Calculated properties

When I at the Cl position (site 2 of 3) in alpha-TcCl3 (1 in 18) is calculated with optB86b-vdW, the calculated width of the largest electronic gap close to EF is 0.725 eV and the calculated energy separation between the highest filled and lowest empty states is 0.725 eV. When a substitutional Cl dopant in black P (space group Cmce, no. 64) (1 in 24) is calculated with rev-vdW-DF2 (remark: doubtful: it relaxed to a cell whose proportions differ from the given one's by over 8%), the energy of substitution is 1.49 eV. We ran r2SCAN+SOC on the tetragonal IrB (1 0 0) surface (space group P4/nmm, no. 129) (12.8 Å film) and found that its DOS near EF (about ±0.2 eV) is 0.385 states/eV per atom. When tetragonal ordered Hf1.5Ti0.5Pd (space group P4mm, no. 99) is calculated with r2SCAN+SOC, the DOS near EF (about ±0.4 eV) is 0.658 states/eV per atom. We ran HISS on a neutral Mo-on-Al antisite defect in tetragonal Mo6PtAl (space group P-4m2, no. 115) (32-atom cell) and found that its DOS near EF (about ±0.4 eV) is 0.560 states/eV per atom. We ran r2SCAN on the (11-20) surface of SrNiGe2 (space group R-3m) (8.0 Å film) and found that its DOS near EF (about ±0.2 eV) is 0.562 states/eV per atom. We ran HSE06 on orthorhombic Nb3WMo2 (space group Cmmm, no. 65) (remark: doubtful: it includes the strain energy of another functional's geometry) and found that its E_form is -0.09 eV atom⁻¹. We ran PET-OMAD-S (machine-learned potential) on In at the Pd position in tetragonal TaPd (space group P4/nmm, no. 129) (1 in 16) and found that its energy of substitution is 1.13 eV.